Simulation summary

compound; system; functional; remark; core-level Ir 4f7/2 binding energy (from the Fermi level, calibrated to one measured line) [eV]; core-level Ir 4f7/2 binding-energy shift (relative to the substrate's own line) [eV]
bare Ir(111) surface; "surface Ir atom (bonded to 9 Ir, and to N of the adsorbate; 0.1 Å above the adsorbate-free surface's top heavy atom; one of 3 alike) beside reacted Sn(NMe2)4 (split into C6H18N3Sn (on Ir) and C2H6N (on Ir)), coverage 0.98 per nm²"; PBEsol ΔSCF on r²SCAN+rVV10 geometries; "its lab check passed, but had no case like this; other products may be lower"; 60.66; -0.14